DFT results

crystal, space group, theory, enthalpy of formation [eV atom⁻¹]
Na3LaEr2Te6, C2/m, r²SCAN+rVV10, -1.58
Na₃LiPu₂Te₆, No. 12, r²SCAN+rVV10, -1.15
K₃ZnF₆, No. 2, r²SCAN, -2.62
IrPt₂Sb₆, No. 162, r²SCAN, -0.39
Sr₂La₄Sb₃N₂, No. 139, r²SCAN+rVV10, -1.42
Ta₁₄W, No. 136, r²SCAN, -0.02
Pb₂NiUS₅, No. 36, r²SCAN, -0.97
Ti6RhGe2, P-62m, r²SCAN, -0.60
AcAlIO₆, No. 149, r²SCAN, -2.09
BaAu2Ga2, P4/nmm, r²SCAN, -0.63
LaSeS, P4/nmm, r²SCAN, -2.07
Ag6SbF12, R-3, r²SCAN, -1.60